First-principles data

| Crystal | Symmetry | Functional | Compression modulus [GPa] |
|---|---|---|---|
| La₈P₄SeS₂ | C2/m | GGA-PBEsol | 72 |
| Y4SiGeS2 | I-4m2 | MACE-MPA-0 (machine-learned potential) | 75 |